DFT results

gaseous Ru(EtCp)(CO) (name: carbonyl(ethylcyclopentadienyl)ruthenium) was studied in ωB97M-V without VV10//ωB97X-D3(BJ) (remark: not checked against measurements), where its mean static electronic polarizability ⟨α⟩ equals 18.9 Å^3.

gaseous La(SiH3)3 (name: tris(silyl)lanthanum) was studied in ωB97M-V without VV10//ωB97X-D3(BJ) (remark: not checked against measurements), where its mean static electronic polarizability ⟨α⟩ equals 25.7 Å^3.

gaseous i-C3F7I (name: heptafluoro-2-iodopropane) was studied in ωB97M-V without VV10//ωB97X-D3(BJ) (remark: not checked against measurements), where its mean static electronic polarizability ⟨α⟩ equals 11.3 Å^3.

gaseous SnHI3 (name: hydridotriiodotin) was studied in ωB97M-V without VV10//ωB97X-D3(BJ) (remark: not checked against measurements), where its mean static electronic polarizability ⟨α⟩ equals 21.9 Å^3.

Within ωB97M-V without VV10//ωB97X-D3(BJ), gaseous InH2(NH2) (name: amidodihydridoindium) (remark: not checked against measurements) is found to have a mean static electronic polarizability ⟨α⟩ of 7.27 Å^3.

Within ωB97M-V without VV10//ωB97X-D3(BJ), gaseous GaCl(NMe3) (name: chloro(trimethylamine)gallium) (remark: not checked against measurements) is found to have a mean static electronic polarizability ⟨α⟩ of 15.0 Å^3.

gaseous Ta(SH)2 (name: bis(sulfanyl)tantalum) was studied in ωB97M-V without VV10//ωB97X-D3(BJ) (remark: not checked against measurements; a ground state's spin is unsure), where its mean static electronic polarizability ⟨α⟩ equals 14.9 Å^3.

Within ωB97M-V without VV10//ωB97X-D3(BJ), gaseous TaCl4(OMe) (name: tetrachloro(methoxo)tantalum) (remark: not checked against measurements) is found to have a mean static electronic polarizability ⟨α⟩ of 17.7 Å^3.

gaseous PH2(NCO) (name: (isocyanato)phosphine) was studied in ωB97M-V without VV10//ωB97X-D3(BJ) (remark: not checked against measurements), where its mean static electronic polarizability ⟨α⟩ equals 7.35 Å^3.

gaseous CH2C≡CH (name: propargyl radical) was studied in ωB97M-V without VV10//ωB97X-D3(BJ) (remark: not checked against measurements), where its mean static electronic polarizability ⟨α⟩ equals 5.78 Å^3.

Within ωB97M-V without VV10//ωB97X-D3(BJ), gaseous CoF4 (name: cobalt tetrafluoride) (remark: not checked against measurements) is found to have a mean static electronic polarizability ⟨α⟩ of 5.80 Å^3.

gaseous TeMe(NHMe) (name: methyl(methylamido)tellurium) was studied in ωB97M-V without VV10//ωB97X-D3(BJ) (remark: not checked against measurements), where its mean static electronic polarizability ⟨α⟩ equals 11.4 Å^3.

gaseous SnF4 (name: tin tetrafluoride) was studied in ωB97M-V without VV10//ωB97X-D3(BJ) (remark: not checked against measurements), where its mean static electronic polarizability ⟨α⟩ equals 4.96 Å^3.

Within ωB97M-V without VV10//ωB97X-D3(BJ), gaseous SiH3(CH2SiMe3) (name: (trimethylsilylmethyl)silane) (remark: not checked against measurements) is found to have a mean static electronic polarizability ⟨α⟩ of 15.5 Å^3.

Within ωB97M-V without VV10//ωB97X-D3(BJ), gaseous AlH(NHMe) (name: hydrido(methylamido)aluminium) (remark: not checked against measurements) is found to have a mean static electronic polarizability ⟨α⟩ of 9.24 Å^3.

Within ωB97M-V without VV10//ωB97X-D3(BJ), gaseous NbF5(NH3) (name: amminepentafluoroniobium) (remark: not checked against measurements) is found to have a mean static electronic polarizability ⟨α⟩ of 7.99 Å^3.